{"compound": "In2 Mg1 Sc3", "space_group": "P4/mmm", "system": "(110) slab, 5.0 Å thick film", "method": "DFT (PBEsol)", "density of states within about 0.2 eV of the Fermi level [states/eV per atom]": 1.237}
{"compound": "Cu1 Ga1 Ir1 Zn1", "system": "slab model of the (100) surface, ≈10-Å-thick layer", "method": "DFT (LDA)", "density of states within about 0.2 eV of the Fermi level [states/eV per atom]": 0.341}
{"compound": "Al4 Mg5 Zn4", "space_group": "I4/m", "system": "(101) slab, 11.3 Å thick film", "method": "DFT (PBEsol)", "density of states within about 0.2 eV of the Fermi level [states/eV per atom]": 0.355}
{"compound": "SrTaIr2Al", "space_group": "I-4m2", "system": "(100) surface, 4.2 Å film", "method": "DFT (r2SCAN)", "density of states within about 0.2 eV of the Fermi level [states/eV per atom]": 0.697}
{"compound": "Ca3 N3 W1", "space_group": "P6_3/m", "system": "(0001) slab, 12.5 Å thick film", "method": "DFT (PBEsol)", "density of states within about 0.2 eV of the Fermi level [states/eV per atom]": 0.338}
{"compound": "Ba1 Mn1 P2 Rh1", "space_group": "I-4m2", "system": "(100) slab, 3.9 Å thick film", "method": "SOGGA", "density of states within about 0.2 eV of the Fermi level [states/eV per atom]": 0.709, "spin polarisation near the Fermi level [%]": -23.72, "largest spin moment on one atom [μB]": 3.181}
{"compound": "LaScNi2Si2", "space_group": "P-3m1", "system": "(11-20) surface, 4.1 Å film", "method": "r²SCAN+rVV10", "density of states within about 0.2 eV of the Fermi level [states/eV per atom]": 0.783}
{"compound": "Pt2 Rh1 Zn1", "space_group": "I4/mmm", "system": "(100) slab, 7.7 Å thick film", "method": "optPBE-vdW", "density of states within about 0.2 eV of the Fermi level [states/eV per atom]": 1.044, "largest spin moment on one atom [μB]": 0.000}
{"compound": "Al3 Co2 Cu1", "space_group": "P4/mmm", "system": "(101) slab, 10.8 Å thick film", "method": "DFT (PBEsol)", "density of states within about 0.2 eV of the Fermi level [states/eV per atom]": 0.615}
{"compound": "Co1 Pt1", "space_group": "R3m", "system": "(11-20) slab, 6.7 Å thick film", "method": "r²SCAN+rVV10", "density of states within about 0.2 eV of the Fermi level [states/eV per atom]": 0.873, "spin polarisation near the Fermi level [%]": -42.26, "largest spin moment on one atom [μB]": 2.245}
{"compound": "Al1 Ga1 Pt2 Sr1", "space_group": "I-4m2", "method": "DFT (r2SCAN)", "density of states within about 0.2 eV of the Fermi level [states/eV per atom]": 0.439}
{"compound": "As1 B1 Ba1 Ir2", "space_group": "I4mm", "system": "(100) slab, 6.0 Å thick film", "method": "DFT (LDA)", "remark": "doubtful", "density of states within about 0.2 eV of the Fermi level [states/eV per atom]": 0.453}
{"compound": "Cu1 Mg2 Y2", "space_group": "Ibam", "system": "(100) slab, 12.7 Å thick film", "method": "DFT (r2SCAN)", "density of states within about 0.2 eV of the Fermi level [states/eV per atom]": 0.879}
{"compound": "Sr4Au2N", "space_group": "I4/mmm", "system": "(100) surface, 5.1 Å film", "method": "rev-vdW-DF2", "density of states within about 0.2 eV of the Fermi level [states/eV per atom]": 0.755}
{"compound": "As1 Rh1 Sr1", "space_group": "P6_3/mmc", "system": "(11-20) slab, 8.3 Å thick film", "method": "DFT (LDA)", "density of states within about 0.2 eV of the Fermi level [states/eV per atom]": 0.666}
{"compound": "Ca1 S2 Y1", "space_group": "P6_3/mmc", "method": "DFT (r2SCAN)", "density of states within about 0.2 eV of the Fermi level [states/eV per atom]": 0.339}
{"compound": "Al1 In1 Te3", "space_group": "R3m", "method": "optB88-vdW", "density of states within about 0.2 eV of the Fermi level [states/eV per atom]": 0.297}
{"compound": "Sc3Pt2Ga3", "space_group": "P-62m", "system": "(10-10) surface, 12.2 Å film", "method": "HSE12", "density of states within about 0.2 eV of the Fermi level [states/eV per atom]": 0.358}
{"compound": "Ca1 Pt1 Sn1", "space_group": "P-62m", "system": "(10-10) slab, 19.1 Å thick film", "method": "r²SCAN+SOC", "density of states within about 0.2 eV of the Fermi level [states/eV per atom]": 0.431}
{"compound": "Mo2 Ta3 W2", "space_group": "P-1", "system": "(010) slab, 6.0 Å thick film", "method": "DFT (r2SCAN)", "density of states within about 0.2 eV of the Fermi level [states/eV per atom]": 1.235}
{"compound": "Ag1 Au1 Sr1", "space_group": "Pnma", "system": "(110) slab, 6.0 Å thick film", "method": "DFT (r2SCAN)", "density of states within about 0.2 eV of the Fermi level [states/eV per atom]": 0.280}
{"compound": "C2 Cr1 Sc2", "space_group": "C2/m", "system": "(001) slab, 22.0 Å thick film", "method": "hybrid DFT (HSE06)", "density of states within about 0.2 eV of the Fermi level [states/eV per atom]": 0.414}
{"compound": "Ir3 W1", "space_group": "Pmmn", "system": "(001) slab, 9.6 Å thick film", "method": "DFT (r2SCAN)", "density of states within about 0.2 eV of the Fermi level [states/eV per atom]": 0.963}
{"compound": "Ag2 Pt3", "space_group": "P-3m1", "system": "(10-11) slab, 9.4 Å thick film", "method": "DFT (PBEsol)", "density of states within about 0.2 eV of the Fermi level [states/eV per atom]": 0.869}